With r2SCAN meta-GGA, we obtain for InYS3 [R-3] an Y 4d electron count per atom (filled states) of 1.7, an In 5s electron count per atom (filled states) of 0.9, a normalized first moment of the occupied In 5s projected density of states about the VBM of -5.73 eV, an In 5p electron count per atom (filled states) of 1.5, a S 3p electron count per atom (filled states) of 4.7 and a normalized first moment of the occupied S 3p projected density of states about the VBM of -1.62 eV.